Simulation summary

With DFT (r2SCAN), we obtain for a neutral N vacancy in Ti3AlN2 (P63/mmc) (48-atom cell, from the pure elements) a formation energy of 3.88 eV. Calculations on a Ni<sub>Cu</sub><sup>×</sup> center in Al<sub>8</sub>Cu<sub>2</sub>Ni<sub>3</sub>Rh<sub>3</sub> (P4/mmm, #123) (32-atom supercell, elemental reference states) with SevenNet-0 (machine-learned potential) yield a formation energy of -0.93 eV. With hybrid DFT (HSE06), we obtain for a Li<sub>i</sub><sup>×</sup> center in CuY<sub>3</sub>SiSe<sub>7</sub> (P6<sub>3</sub>, #173) (24-atom supercell, elemental reference states) (remark: doubtful: it includes the strain energy of another functional's geometry) a formation energy of 0.79 eV. With DFT-PBEsol, we obtain for a v<sub>Co</sub><sup>×</sup> center in AlCoTi (I4mm, #107) (27-atom supercell, elemental reference states) a formation energy of 1.49 eV. With DFT (r2SCAN), we obtain for a Ba<sub>i</sub><sup>×</sup> center in Sn<sub>3</sub>Mg<sub>4</sub>Ba<sub>2</sub>Sb (P-4m2, #115) (30-atom supercell, elemental reference states) a formation energy of 2.97 eV. Calculations on a v<sub>Ag</sub><sup>×</sup> center (site 2 of 2) in Ag<sub>2</sub>Ba<sub>2</sub>Se<sub>3</sub> (P-1, #2) (28-atom supercell, elemental reference states) with DFT (r2SCAN) yield a formation energy of 0.95 eV. Calculations on a neutral Hf vacancy in HfZrCS (R3m) (28-atom cell, from the pure elements) with DFT-PBEsol yield a formation energy of 5.39 eV. Calculations on a neutral Cl vacancy in Cs2ThCl6 (P-3m1) (27-atom cell, from the pure elements) with DFT (r2SCAN) yield a formation energy of 4.60 eV. With PET-MAD-S 1.6 (machine-learned potential), we obtain for a v<sub>N</sub><sup>×</sup> center in In<sub>3</sub>NAsSb (Cm, #8) (36-atom supercell, elemental reference states) a formation energy of 0.33 eV. Calculations on a neutral Mg-on-Y antisite in MgYSc2O (P4/mmm) (30-atom cell, from the pure elements) with DFT (r2SCAN) yield a formation energy of 1.00 eV. With r2SCAN+SOC, we obtain for a Sn<sub>Pt</sub><sup>×</sup> center (site 1 of 2) in a sheet of Pt<sub>3</sub>SnS<sub>8</sub> (36-atom supercell, elemental reference states) (remark: doubtful: it includes the strain energy of another functional's geometry) a formation energy of -0.29 eV. With DFT (r2SCAN), we obtain for a neutral Cd vacancy (site 3 of 5) in PbCd5S3Se3 (Cm) (36-atom cell, from the pure elements) a formation energy of 3.19 eV. Calculations on a v<sub>P</sub><sup>×</sup> center (site 5 of 5) in Ga<sub>2</sub>In<sub>4</sub>P<sub>5</sub>As (Cm, #8) (36-atom supercell, elemental reference states) with r2SCAN+D3(BJ) (remark: doubtful: it includes the strain energy of another functional's geometry) yield a formation energy of 3.23 eV. Calculations on a Ga<sub>In</sub><sup>×</sup> center (site 3 of 3) in GaInSeTe (P3m1, #156) (36-atom supercell, elemental reference states) with rVV10 yield a formation energy of -0.09 eV. Calculations on a neutral In vacancy in PdNi2InSb (P3m1) (30-atom cell, from the pure elements) with DFT-PBEsol yield a formation energy of 2.98 eV. With vdW-DF3-opt1, we obtain for a S<sub>Te</sub><sup>×</sup> center (site 1 of 5) in Ge<sub>7</sub>S<sub>2</sub>Te<sub>5</sub> (Cm, #8) (56-atom supercell, elemental reference states) (remark: doubtful: it includes the strain energy of another functional's geometry) a formation energy of -0.31 eV.